gas-phase reaction Al(OMe)3 → Al(OMe)2 + OMe
functional: a collision-limit estimate on CCSD(T)//PBE0-D3(BJ)
remark: not checked against measurements
log10 k∞ (s⁻¹), upper bound, 200 °C: -33.7
log10 k∞ (s⁻¹), upper bound, 300 °C: -24.4
log10 k∞ (s⁻¹), upper bound, 400 °C: -17.9

gas-phase reaction InHI2 → InHI + I
functional: a collision-limit estimate on ωB97M(2)//PBE0-D3(BJ)
remark: not checked against measurements
log10 k∞ (s⁻¹), upper bound, 200 °C: -13.9
log10 k∞ (s⁻¹), upper bound, 300 °C: -8.6
log10 k∞ (s⁻¹), upper bound, 400 °C: -4.8

gas-phase reaction [ZnMe(OMe)]2 → 2 ZnMe(OMe)
functional: a collision-limit estimate on PBE0-D3(BJ)
remark: not checked against measurements
log10 k∞ (s⁻¹), upper bound, 200 °C: 1.6
log10 k∞ (s⁻¹), upper bound, 300 °C: 4.4
log10 k∞ (s⁻¹), upper bound, 400 °C: 6.5

gas-phase reaction In(guan)3 → In(guan)2 + guan, guan: N,N'-diisopropyl-2-dimethylamidoguanidinato
functional: a collision-limit estimate on ωB97M-V//PBE0-D3(BJ)
remark: not checked against measurements
log10 k∞ (s⁻¹), upper bound, 200 °C: -15.0
log10 k∞ (s⁻¹), upper bound, 300 °C: -8.4
log10 k∞ (s⁻¹), upper bound, 400 °C: -3.8

gas-phase reaction InCl2(OSiH3) → InCl2 + OSiH3
functional: a collision-limit estimate on PBE0-D3(BJ)
remark: not checked against measurements
log10 k∞ (s⁻¹), upper bound, 200 °C: -18.8
log10 k∞ (s⁻¹), upper bound, 300 °C: -12.2
log10 k∞ (s⁻¹), upper bound, 400 °C: -7.6

gas-phase reaction MgCl(NMe2) → MgCl + NMe2
functional: a collision-limit estimate on ωB97M-V//PBE0-D3(BJ)
remark: not checked against measurements
log10 k∞ (s⁻¹), upper bound, 200 °C: -12.7
log10 k∞ (s⁻¹), upper bound, 300 °C: -7.3
log10 k∞ (s⁻¹), upper bound, 400 °C: -3.5

gas-phase reaction ReI6 → ReI5 + I
functional: a collision-limit estimate on PBE0-D3(BJ)
remark: not checked against measurements; the functionals disagree widely; a species has a lower, rearranged form; at the collision or kT/h limit
log10 k∞ (s⁻¹), upper bound, 300 °C: 13.1
log10 k∞ (s⁻¹), upper bound, 400 °C: 13.1

gas-phase reaction SnMe3(Me-amd) → SnMe2(Me-amd) + Me, Me-amd: N,N'-dimethylacetamidinato
functional: a collision-limit estimate on PBE0-D3(BJ)
remark: not checked against measurements
log10 k∞ (s⁻¹), upper bound, 200 °C: -11.2
log10 k∞ (s⁻¹), upper bound, 300 °C: -5.9
log10 k∞ (s⁻¹), upper bound, 400 °C: -2.2

the gas-phase reaction ScCp2Et → ScCp2 + Et
functional: a collision-limit estimate on ωB97M(2)//PBE0-D3(BJ)
remark: not checked against measurements
log10 k∞ (s⁻¹), upper bound, 200 °C: -8.0
log10 k∞ (s⁻¹), upper bound, 300 °C: -3.2
log10 k∞ (s⁻¹), upper bound, 400 °C: 0.3

gas-phase reaction [ScH3]2 → 2 ScH3
functional: a collision-limit estimate on CCSD(T)//PBE0-D3(BJ)
remark: not checked against measurements
log10 k∞ (s⁻¹), upper bound, 200 °C: -10.0
log10 k∞ (s⁻¹), upper bound, 300 °C: -4.9
log10 k∞ (s⁻¹), upper bound, 400 °C: -1.4

gas-phase reaction WOCl4(OH2) → WOCl4 + H2O
functional: a collision-limit estimate on ωB97M(2)//PBE0-D3(BJ)
remark: not checked against measurements
log10 k∞ (s⁻¹), upper bound, 200 °C: 9.8
log10 k∞ (s⁻¹), upper bound, 300 °C: 10.9
log10 k∞ (s⁻¹), upper bound, 400 °C: 11.7

gas-phase reaction Ti(tBu)Cl3 → TiCl3 + tBu
functional: a collision-limit estimate on ωB97M-V//PBE0-D3(BJ)
remark: not checked against measurements; unsure, as CCSD(T) disagrees
log10 k∞ (s⁻¹), upper bound, 200 °C: 0.1
log10 k∞ (s⁻¹), upper bound, 300 °C: 3.5
log10 k∞ (s⁻¹), upper bound, 400 °C: 5.9

the gas-phase reaction LaCl2(SH) → LaCl2 + SH
functional: a collision-limit estimate on CCSD(T)//PBE0-D3(BJ)
remark: not checked against measurements
log10 k∞ (s⁻¹), upper bound, 200 °C: -25.6
log10 k∞ (s⁻¹), upper bound, 300 °C: -18.2
log10 k∞ (s⁻¹), upper bound, 400 °C: -13.0

the gas-phase reaction MoCl4(NMe2) → MoCl3(NMe2) + Cl
functional: a collision-limit estimate on PBE0-D3(BJ)
remark: not checked against measurements
log10 k∞ (s⁻¹), upper bound, 200 °C: -8.4
log10 k∞ (s⁻¹), upper bound, 300 °C: -4.0
log10 k∞ (s⁻¹), upper bound, 400 °C: -0.9

the gas-phase reaction Co(C2H4)(CO)2(NO) → Co(CO)2(NO) + C2H4
functional: a collision-limit estimate on ωB97M(2)//PBE0-D3(BJ)
remark: not checked against measurements; the functionals disagree widely; far from the other functionals
log10 k∞ (s⁻¹), upper bound, 200 °C: -3.5
log10 k∞ (s⁻¹), upper bound, 300 °C: 0.4
log10 k∞ (s⁻¹), upper bound, 400 °C: 3.0

gas-phase reaction YPhCl2 → YCl2 + Ph
functional: a collision-limit estimate on CCSD(T)//PBE0-D3(BJ)
remark: not checked against measurements
log10 k∞ (s⁻¹), upper bound, 200 °C: -18.9
log10 k∞ (s⁻¹), upper bound, 300 °C: -12.4
log10 k∞ (s⁻¹), upper bound, 400 °C: -7.7

gas-phase reaction PH2(SiMe3) → PH2 + SiMe3
functional: a collision-limit estimate on ωB97M-V//PBE0-D3(BJ)
remark: not checked against measurements
log10 k∞ (s⁻¹), upper bound, 200 °C: -17.4
log10 k∞ (s⁻¹), upper bound, 300 °C: -11.3
log10 k∞ (s⁻¹), upper bound, 400 °C: -7.0

gas-phase reaction BMe3(PMe3) → BMe3 + PMe3
functional: a collision-limit estimate on ωB97M-V//PBE0-D3(BJ)
remark: not checked against measurements
log10 k∞ (s⁻¹), upper bound, 200 °C: 12.0

gas-phase reaction Cd(NEtMe)2 → Cd(NEtMe) + NEtMe
functional: a collision-limit estimate on ωB97M(2)//PBE0-D3(BJ)
remark: not checked against measurements
log10 k∞ (s⁻¹), upper bound, 200 °C: -5.6
log10 k∞ (s⁻¹), upper bound, 300 °C: -1.1
log10 k∞ (s⁻¹), upper bound, 400 °C: 2.1

gas-phase reaction ReO3I → ReO3 + I
functional: a collision-limit estimate on r²SCAN-D4//PBE0-D3(BJ)
remark: not checked against measurements
log10 k∞ (s⁻¹), upper bound, 200 °C: -15.5
log10 k∞ (s⁻¹), upper bound, 300 °C: -9.9
log10 k∞ (s⁻¹), upper bound, 400 °C: -6.0

the gas-phase reaction NbCl5(NHMe2) → NbCl5 + HNMe2
functional: a collision-limit estimate on PBE0-D3(BJ)
remark: not checked against measurements
log10 k∞ (s⁻¹), upper bound, 200 °C: 6.4
log10 k∞ (s⁻¹), upper bound, 300 °C: 8.5
log10 k∞ (s⁻¹), upper bound, 400 °C: 10.0

the gas-phase reaction Cr(C6H6)2 → Cr(C6H6) + C6H6
functional: a collision-limit estimate on ωB97M-V//PBE0-D3(BJ)
remark: not checked against measurements; unsure, as CCSD(T) disagrees
log10 k∞ (s⁻¹), upper bound, 200 °C: -4.0
log10 k∞ (s⁻¹), upper bound, 300 °C: 0.5
log10 k∞ (s⁻¹), upper bound, 400 °C: 3.7

gas-phase reaction ZnH(SiH3) → Zn(SiH3) + H
functional: a collision-limit estimate on ωB97M(2)//PBE0-D3(BJ)
remark: not checked against measurements
log10 k∞ (s⁻¹), upper bound, 200 °C: -18.7
log10 k∞ (s⁻¹), upper bound, 300 °C: -12.5
log10 k∞ (s⁻¹), upper bound, 400 °C: -8.1

gas-phase reaction Bi(NHMe)3 → Bi(NHMe)2 + NHMe
functional: a collision-limit estimate on ωB97M-V//PBE0-D3(BJ)
remark: not checked against measurements
log10 k∞ (s⁻¹), upper bound, 200 °C: -4.0
log10 k∞ (s⁻¹), upper bound, 300 °C: 0.0
log10 k∞ (s⁻¹), upper bound, 400 °C: 2.9

gas-phase reaction P(OiPr)3 → P(OiPr)2 + OiPr
functional: a collision-limit estimate on r²SCAN-D4//PBE0-D3(BJ)
remark: not checked against measurements
log10 k∞ (s⁻¹), upper bound, 200 °C: -19.4
log10 k∞ (s⁻¹), upper bound, 300 °C: -12.4
log10 k∞ (s⁻¹), upper bound, 400 °C: -7.4

gas-phase reaction PCl → P + Cl
functional: a collision-limit estimate on CCSD(T)//PBE0-D3(BJ)
remark: not checked against measurements
log10 k∞ (s⁻¹), upper bound, 200 °C: -19.1
log10 k∞ (s⁻¹), upper bound, 300 °C: -13.2
log10 k∞ (s⁻¹), upper bound, 400 °C: -9.0

gas-phase reaction InMeCl2 → InCl2 + Me
functional: a collision-limit estimate on ωB97M-V//PBE0-D3(BJ)
remark: not checked against measurements
log10 k∞ (s⁻¹), upper bound, 200 °C: -11.3
log10 k∞ (s⁻¹), upper bound, 300 °C: -6.1
log10 k∞ (s⁻¹), upper bound, 400 °C: -2.5

gas-phase reaction Zn(CH2SiMe3)Cl → ZnCl + CH2SiMe3
functional: a collision-limit estimate on CCSD(T)//PBE0-D3(BJ)
remark: not checked against measurements
log10 k∞ (s⁻¹), upper bound, 200 °C: -17.7
log10 k∞ (s⁻¹), upper bound, 300 °C: -11.3
log10 k∞ (s⁻¹), upper bound, 400 °C: -6.7

gas-phase reaction Hf(iPr)(OMe)3 → Hf(OMe)3 + iPr
functional: a collision-limit estimate on PBE0-D3(BJ)
remark: not checked against measurements
log10 k∞ (s⁻¹), upper bound, 200 °C: -8.1
log10 k∞ (s⁻¹), upper bound, 300 °C: -3.0
log10 k∞ (s⁻¹), upper bound, 400 °C: 0.6

gas-phase reaction ZnEt2 → ZnEt + Et
functional: a collision-limit estimate on ωB97M-V//PBE0-D3(BJ)
remark: not checked against measurements; may be wrong, to judge by measurements
log10 k∞ (s⁻¹), upper bound, 200 °C: -11.0
log10 k∞ (s⁻¹), upper bound, 300 °C: -5.7
log10 k∞ (s⁻¹), upper bound, 400 °C: -1.9

gas-phase reaction ZrCl3(NEt2) → ZrCl2(NEt2) + Cl
functional: a collision-limit estimate on ωB97M(2)//PBE0-D3(BJ)
remark: not checked against measurements
log10 k∞ (s⁻¹), upper bound, 200 °C: -36.7
log10 k∞ (s⁻¹), upper bound, 300 °C: -27.3
log10 k∞ (s⁻¹), upper bound, 400 °C: -20.7

gas-phase reaction GaF3(thf) → GaF3 + THF, thf: tetrahydrofuran
functional: a collision-limit estimate on ωB97M-V//PBE0-D3(BJ)
remark: not checked against measurements
log10 k∞ (s⁻¹), upper bound, 200 °C: 2.6
log10 k∞ (s⁻¹), upper bound, 300 °C: 5.2
log10 k∞ (s⁻¹), upper bound, 400 °C: 7.0